First-principles data

NiCoO₂ (R-3m, no. 166); r²SCAN+rVV10; cell volume per atom: 9.3 Å3/atom
Mo₃ZrSe₈ (P-3m1, no. 164); SevenNet-l3i5 (machine-learned potential) (remark: doubtful: it includes the strain energy of another functional's geometry); E_f: -0.64 eV atom⁻¹
Sr2CrO2Cl2 (I4/mmm), on the lattice of Sr2CoO2Cl2; SevenNet-l3i5 (machine-learned potential); minimum optical phonon frequency ω_min at the Γ point (imaginary modes negative): 82.78 cm^-1
SiTe₂ (Fd-3m, no. 227); GGA-PBEsol (remark: doubtful); near-Fermi-level density of states (DOS, window half-width ≈ 0.4 eV): 0.585 states/eV per atom